Calculated properties

monoclinic Dy4CrMn3BeB15 in Pm by DFT (r2SCAN) -> K_0 188 GPa
Ag2ZnGeTe4 in I-4 by Boltzmann equation in r2SCAN+rVV10 -> relative coherence contribution to the lattice thermal conductivity at 300 K (dispersion-corrected r2SCAN) 7.00 %, highest-to-lowest directional ratio of lattice thermal conductivity κ_l at 300 K obtained by solving the BTE with r2SCAN force constants 1.06, lowest principal lattice thermal conductivity at 300 K from the phonon Boltzmann equation with r2SCAN force constants 1.18 W/mK, mode-averaged phonon linewidth normalized by frequency at 300 K in r2SCAN with van der Waals corrections 4.0 %, κ_l,avg (300 K, phonon BTE, r2SCAN) 1.23 W/mK